First-principles data

Ge-N scission by H3PO4 at an oxidized Ge nitride surface (aqueous, cluster model GeF3-NH2), with 3 extra explicit water molecules and 1 M etchant, via an associative route by r2SCAN-D4/SMD//B3LYP-D4 (remark: this method missed its lab check) → relative Gibbs energy of the pre-reactive complex (25 °C, separated reactants as zero) 23.3 kJ/mol, ΔG for forming the first intermediate, an adduct, from the separate reactants at 25 °C -60.3 kJ/mol, free energy of the second transition state (formation of the Ge–O bond) relative to the isolated reactants at 25 °C -41.9 kJ/mol, second-intermediate free energy referenced to the free reactants (adduct, 25 °C) -107.8 kJ/mol, ΔG‡(TS3) relative to separated reactants (Ge–N scission + 3 H transfers, 25 °C) -18.8 kJ/mol, Gibbs free energy change from the separated reactants to the product complex at 25 °C -90.4 kJ/mol
scission of the Si-N bond of SiF3-NHSi(NH2)3 (a Si3N4 model cluster) by OH⁻ in aqueous solution, with 3 extra explicit water molecules and 1 M etchant, via an associative route by ωB97M-V/C-PCM//B3LYP-D4 (remark: this method missed its lab check) → relative Gibbs energy of the pre-reactive complex (25 °C, separated reactants as zero) 22.1 kJ/mol, free energy of TS1 (Si–O formation with H transfer) relative to the isolated reactants at 25 °C 32.3 kJ/mol, ΔG for forming the first intermediate, an adduct, from the separate reactants at 25 °C -61.4 kJ/mol, relative Gibbs energy of TS2 (hydrogen transfer, 25 °C, separated reactants as zero) -0.3 kJ/mol, second-intermediate free energy referenced to the free reactants (adduct, 25 °C) -10.1 kJ/mol, Gibbs free energy of the third intermediate (adduct) relative to the separated reactants at 25 °C -28.6 kJ/mol
aqueous H2O2/F⁻ oxidation of the Si-H bond of Si(OH)3-H, 1 mol dm⁻³ preassociated etchant, 3 further water molecules treated explicitly, oxidation in more than one elementary step by ωB97M-V/SMD//B3LYP-D4 (remark: this method missed its lab check) → relative Gibbs energy of the pre-reactive complex (25 °C, separated reactants as zero) 3.1 kJ/mol, Gibbs energy change at 25 °C on going from the separated reactants to transition state 1 (Si-O formation accompanied by 3 H transfers) 79.7 kJ/mol, Gibbs free energy of the intermediate (adduct) relative to the separated reactants at 25 °C 50.4 kJ/mol, Gibbs free energy change from the separated reactants to the product complex at 25 °C -443.7 kJ/mol
aqueous-phase reaction of H3PO4, aided by H3O⁺, with the silicon nitride model compound Si(OH)3-NHSi(OH)3 to break the Si–N bond, explicit solvation by 3 extra waters, 1 molar etchant in preassociated form, associative channel by ωB97M-V/SMD//B3LYP-D4 (remark: this method missed its lab check) → relative Gibbs energy of the pre-reactive complex (25 °C, separated reactants as zero) 15.5 kJ/mol, first transition-state free energy referenced to the reactants at infinite separation (silicon–oxygen bond formation, 25 °C) 52.0 kJ/mol, Gibbs free energy of the intermediate (adduct) relative to the separated reactants at 25 °C 3.3 kJ/mol, Gibbs free energy change ΔG on going from the separated reactants to the second TS (Si–N scission) at 25 °C 18.5 kJ/mol, Gibbs free energy change from the separated reactants to the product complex at 25 °C -51.9 kJ/mol